clean Si(100) surface in the p(2×2) buckled-dimer reconstruction, etch step (*Si)2(*SiCl)SiCl → (*Si)2SiCl2 + *Si (Cl moving from its neighbour; once the site has reacted with 1 Cl2), 1.18 nm² cell / HSE06-D3(BJ)//r²SCAN+rVV10 (remark: r2SCAN+rVV10 missed its lab check on barriers; the product is barely a minimum) / Ea,rev 0.01 eV
unsaturated As bond with As, Ga and In back-bonds, one each, near the interface of Al2O3 on As-terminated In0.5Ga0.5As(001), 1.3 Å into the In0.5Ga0.5As from interface 1, the upper As-terminated (001) face of In0.5Ga0.5As against Al2O3, total charge +1, reaction: As-H + H in a bond of the channel → bare As + H2 / DFT-r2SCAN (remark: one path at one site in one model; the bonds that change differ from those named; a lower spin state wasn't relaxed; not checked against measurements) / activation energy of the reverse reaction 0.75 eV
H-terminated Ge(001)-(2×1) except at the reaction site, reaction BH3(g) → BH2* + H* (dissociative adsorption) at the two atoms of one dimer (bare Ge and bare Ge), 2.56 nm² cell / HSE06-D3(BJ)//r²SCAN+rVV10 with a ωB97M-V cluster correction (remark: r2SCAN+rVV10 missed its lab check on barriers; other bonds change too) / reverse reaction barrier 0.26 eV
an O vacancy near the interface of amorphous SiO2 on amorphous InGaZnO4 (model 2), 5.4 Å into the amorphous SiO2 from interface 1, total charge 0, reaction: Si-Si + H2S → Si-SH + H-Si / DFT-r2SCAN (remark: one path at one site in one model; an end point may not be fully relaxed; more than one step, with one saddle converged; not checked against measurements) / activation energy of the reverse reaction 1.68 eV
host O atom near the interface of a-Al2O3 on a-In3GaZn2O8, 3.2 Å into the amorphous Al2O3 from interface 2, total charge +1, reaction: O-H → H on another O, sought towards the channel's middle / DFT-r2SCAN (remark: one path at one site in one model; the bonds that change differ from those named; the products have a lower arrangement; not checked against measurements) / activation energy of the reverse reaction 0.94 eV / energy change of the reaction (products minus reactants) 0.06 eV
H-terminated Si(001)-(2×1) except at the reaction site, reaction SiHCl(g) → SiHCl* (addition to dangling bonds; the Si atom bridges the two sites) at the two atoms of one dimer (bare Ge and bare Ge), 2.36 nm² cell / ωB97M-V//r²SCAN+rVV10 (remark: r2SCAN+rVV10 missed its lab check on barriers; a barrierless path may exist; other bonds change too) / reverse reaction barrier 0.14 eV
AlN(0001) with a mixed 3:1 NH2:NH3 termination covering all outermost Al atoms, etch step *Al + *NH2 + HI(g) → *Al-I + NH3(g) (HI turning NH2 into NH3), 1.00 nm² cell / RPBE//r²SCAN+rVV10 (remark: not checked against measurements; a higher saddle may lie on the way; the polar slab has an unscreened field; the saddle covers only a later part of the step; the saddle covers only part of the step; the saddle may be that of another motion) / E(TS) − E(adsorbed products) -0.17 eV
β-Si3N4(0001) with 6.0 × 10^14 cm⁻² NH2 and 6.0 × 10^14 cm⁻² NH, etch step (*N)SiF3 + H2O(g) + H2O(g) → *NH + H2O(g) + SiF3(OH)(g) (H2O breaking the last Si-N back bond, with a second H2O as the proton's relay; once the site has reacted with 2 HF; the site also has a dative bond), 1.50 nm² cell / HSE06-D3(BJ)//r²SCAN+rVV10 (remark: r2SCAN+rVV10 missed its lab check on barriers; a higher saddle may lie on the way; other bonds change too; the by-product is still bonded; the reference surface relaxed to a lower form) / reverse reaction barrier with the products still adsorbed 1.57 eV / maximum energy climb along the path through desorption, from any state to a later one 1.38 eV
SiO2/Si(001) interface with a nearby oxygen vacancy, 0.0 Å into the Si from interface 1, total charge 0, reaction: Si-Si + HF → Si-F + H-Si / r²SCAN+rVV10 (remark: one path at one site in one model; an end point may not be fully relaxed; more than one step, with one saddle converged; the path dips below its end; not checked against measurements) / activation energy of the reverse reaction 1.59 eV
α-cristobalite SiO2(101) at a single-silanol coverage of 4.9 groups/nm², etch step (*O)3Ti(OH) + HCl(g) → (*O)3TiCl + H2O(g) (HCl replacing OH; Ti in place of the reacting Si atom), 1.63 nm² cell / HSE06-D3(BJ)//r²SCAN+rVV10 with a ωB97M-V cluster correction (remark: r2SCAN+rVV10 missed its lab check on barriers; a higher saddle may lie on the way; the saddle covers only a later part of the step; the saddle covers only part of the step) / E(TS) − E(adsorbed products) 0.26 eV
Rh(111) with its terrace covered by 4.0 F per nm², etch step *RhF + *F → RhF2(g) (the Rh is an adatom, and takes F from the terrace), 0.99 nm² cell / r²SCAN+rVV10 (remark: not checked against measurements; r2SCAN+rVV10's magnetism here may be an artefact; the saddle may be that of another motion) / reverse reaction barrier with the products still adsorbed 0.71 eV
a Ge dangling bond (backed by two Si and one Ge) near the interface of SiO2 on relaxed Si0.75Ge0.25(001), 1.4 Å into the Si0.75Ge0.25 from interface 1, total charge 0, reaction: Ge• + H2 → Ge-H + H / DFT-r2SCAN (remark: one path at one site in one model; the released atom ends up bonded, not free; the same calculation in HSE06 missed its lab check) / activation energy of the reverse reaction 0.89 eV